Crystal & Case & Functional & Remark & Result \\
\hline
cobalt on W sites in the tetragonal WSi$_{2}$(110) / Ti-terminated TiN(111) coincidence interface & one solute atom per 0.71 nm², matched at 4:9 surface cells, rotated by 0.2°, TiN strained by 1.2% and 0.4% & PBEsol & the same calculation in r2SCAN missed its lab check; an idealized interface, with no sites tried inside the TiN; the conductor would break within itself first & Rice-Wang ΔW$_{sep}$ per solute, solute retained on the cleaved TiN surface (< 0 embrittling) 2.57 eV \\
Zn at the coincidence interface of Cu(111) with C-terminated 3C-SiC(-1-1-1) & one solute atom per 0.72 nm², matched at 13:9 surface cells, rotated by 13.9°, SiC strained by -1.4% and -1.4% & r²SCAN & this method missed its lab check; an idealized interface, with no sites tried inside the SiC & Rice-Wang embrittlement energy per solute atom, signed negative for embrittlers and positive for cohesion enhancers, solute ending up on the Cu fracture surface -0.17 eV; ΔW$_{sep}$ (solute on the Cu fracture surface) -0.04 J m⁻² \\
F at the Σ17(410)[001] STGB in fcc Cu & one solute atom per 0.79 nm² & RPBE & only its sign in r2SCAN was checked against measurements & Rice-Wang change in work of separation per solute atom, solute left in its as-cleaved position (negative if embrittling) -1.29 eV \\
Si substituted at Ni sites of the NiAl(110)/wurtzite AlN(000-1) coincidence interface, N-terminated on the AlN side & one solute atom per 0.93 nm², matched at 8:11 surface cells, rotated by 12.4°, AlN strained by 3.7% and -2.7% & RPBE & the same calculation in r2SCAN missed its lab check; an idealized interface, with no sites tried inside the AlN; the conductor would break within itself first & Rice-Wang ΔW$_{sep}$ per solute, solute retained on the cleaved NiAl surface (< 0 embrittling) -0.29 eV \\
Mo Σ5 (001) twist GB (bcc) with Mn & one solute atom per 0.99 nm² & RPBE & only its sign in r2SCAN was checked against measurements & Rice-Wang change in work of separation per solute atom, solute left in its as-cleaved position (negative if embrittling) -0.06 eV \\
interstitial O at the Σ5 (310)[001] STGB in CaF2-type CoSi$_{2}$ & one solute atom per 0.89 nm² & r²SCAN & not checked against measurements; on the faces it's nearly two separate defects; the fracture surfaces are metastable; the host has moments that may be an artifact & Rice-Wang strengthening energy per solute atom (positive = strengthening, negative = embrittling), solute in its most stable site on either fracture surface -1.73 eV; Δ(2γ_int), solute at its most stable site on either fracture surface -0.31 J m⁻²; fracture-surface segregation energy, lowest over the sites of both surfaces, relative to interstitial solute in bulk CoSi$_{2}$ (negative = attractive) -3.23 eV \\
Hf at the Ru(0001)/TiN(111) coincidence interface with Ti-terminated TiN & one solute atom per 1.01 nm², matched at 16:13 surface cells, rotated by 13.9°, TiN strained by 0.3% and 0.3% & RPBE & the same calculation in r2SCAN missed its lab check; an idealized interface, with no sites tried inside the TiN; the conductor would break within itself first & Rice-Wang embrittlement energy per solute atom, signed negative for embrittlers and positive for cohesion enhancers, solute ending up on the Ru fracture surface -0.89 eV \\
Ru substituting for Ti at the coincidence interface of C54 TiSi2(001) with Ru(0001) & one solute atom per 0.79 nm², matched at 1:3 surface cells, rotated by 29.9°, Ru strained by 2% and 1.4%, with a the shortest axis and c the longest & r²SCAN & this method missed its lab check; an idealized interface, with no sites tried inside the Ru; the conductor would break within itself first & Rice-Wang embrittlement energy per solute atom, signed negative for embrittlers and positive for cohesion enhancers, solute ending up on the Ru fracture surface 2.81 eV; ΔW$_{sep}$ (solute on the Ru fracture surface) 0.57 J m⁻² \\
S segregated to the coincidence interface between Ru(0001) and Ta-terminated TaN(0001) in the WC structure & one solute atom per 1.01 nm², matched at 16:13 surface cells, rotated by 13.9°, TaN strained by 2.2% and 2.2% & r²SCAN & this method missed its lab check; an idealized interface, with no sites tried inside the TaN; the host has moments that may be an artifact; the conductor would break within itself first & Rice-Wang ΔW$_{sep}$ per solute, solute retained on the cleaved TaN surface (< 0 embrittling) -4.30 eV; ΔW$_{sep}$ (solute on the TaN fracture surface) -0.68 J m⁻² \\
W substituting for Co at the coincidence interface of Si-terminated CoSi$_{2}$(111) with β-Si$_{3}$N$_{4}$(0001) & one solute atom per 0.49 nm², matched at 4:1 surface cells, rotated by 0°, Si3N4 strained by -1.2% and -1.2% & r²SCAN & this method missed its lab check; an idealized interface, with no sites tried inside the Si3N4; depends on the coverage, as the cell is narrow; the fracture surfaces are metastable & Rice-Wang ΔW$_{sep}$ per solute, solute retained on the cleaved CoSi$_{2}$ surface (< 0 embrittling) 0.26 eV; ΔW$_{sep}$ (solute on the CoSi$_{2}$ fracture surface) 0.09 J m⁻² \\